Calculated properties

compound; system; functional; remark; passivation reaction energy (negative if exothermic) exchanging atoms with N2 molecules and H2 molecules, Fermi level at mid-gap of amorphous In2O3 [eV]
O vacancy decorated with NH near the interface of amorphous HfO2 on amorphous In2O3; a-In2O3 side of interface 1, d = 2.4 Å; r²SCAN; "one site in one model; a lower structure may be missing; the passivant doesn't stay bonded at the defect; the defect moves or rebonds away from this site; not checked against measurements"; 1.27